{"formula": "WMoSe2S2", "sg": "No. 1", "xc": "LDA", "remark": "doubtful: it includes the strain energy of another functional's geometry", "mixing enthalpy with respect to Cm WMoSe4 and Cm WMoS4 [meV atom⁻¹]": -1.891}